Simulation summary

SiCl2 adsorbed at the bare (110) facet of NiAl, molecular adsorbate, areal density 1.08 nm⁻²
functional: vdW-DF2
shortest adsorbate–surface Si–Ni distance: 2.31 angstrom

SiHI adsorbed on Ni-terminated δ-Ni2Si(100) (axes b < a < c)
functional: rev-vdW-DF2
shortest Si-Ni distance (adsorbate Si, surface Ni): 2.19 angstrom
nearest-neighbor distance from adsorbate Si to surface Si: 2.89 angstrom
shortest I-Ni distance (adsorbate I, surface Ni): 2.56 angstrom
d(Si–H) in the adsorbate: 1.50 angstrom
d(Si–I) in the adsorbate: 2.90 angstrom

cyclo[CH(SiH)CHCHCHCH] adsorbed on Ni/Si-terminated NiSi(111)
functional: rev-vdW-DF2
shortest Si-Ni distance (adsorbate Si, surface Ni): 2.28 angstrom
nearest-neighbor distance from adsorbate Si to surface Si: 2.38 angstrom
shortest C-Ni distance (adsorbate C, surface Ni): 2.08 angstrom
shortest C-Si distance (adsorbate C, surface Si): 1.92 angstrom
d(Si–H) in the adsorbate: 1.50 angstrom
d(Si–C) in the adsorbate: 1.93 angstrom